Compound	Space group	Theory	Remark	Formation energy [eV per atom]
GaNi8	I4/mmm	HSE06	doubtful	-0.2
AlB2GaN4	Pm	LDA	-	-1.2
BGaNSb	Pmc21	LDA	-	-0.1
Br3Cs3CuFr	Amm2	r2SCAN	-	-1.4
Be2Cd2HgS6Zn	Cm	PBEsol	-	-0.6
BaLi4Sb4Sr3	C2/m	PET-OMat-S (machine-learned potential)	-	-0.9
AgBaGe	P4/nmm	PET-OMat-S (machine-learned potential)	-	-0.4
N2YZr	P4/mmm	RPA@r2SCAN	-	-1.8